First-principles data

formula	space group	system	theory	D(E) averaged from about 0.2 eV below to about 0.2 eV above EF [states/eV per atom]
PtPd3Ni2Si3 (platinum palladium nickel silicide)	Amm2	biaxially strained by +0.75% in the (001) plane	revTPSS	0.245